DFT results

* monoclinic Zn2Cd4SeSTe4 (C2): PBE+D3+U (remark: doubtful: it includes the strain energy of another functional's geometry) alloy formation enthalpy from the Imm2 parent compounds Cd2ZnSTe2 and Cd2ZnSeTe2 -0.624 meV/atom